First-principles data

We ran r²SCAN on Sc5Ga5Al2 (space group C2/m) and found that its elastic stiffness C44 is 75.8 GPa, its elastic stiffness C55 is 36.8 GPa, its elastic stiffness C66 is 81.2 GPa, its elastic stiffness C15 is 0.2 GPa, its elastic stiffness C25 is -11.6 GPa and its elastic stiffness C35 is 24.7 GPa.
We ran r²SCAN on the Ba-Ca-Ag-Sn compound BaCa2Ag2Sn2 (space group #166) and found that its elastic stiffness C11 is 92.7 GPa, its elastic stiffness C12 is 27.9 GPa, its elastic stiffness C13 is 16.5 GPa, its elastic stiffness C33 is 56.6 GPa, its elastic stiffness C44 is 19.6 GPa and its elastic stiffness C14 is 1.2 GPa.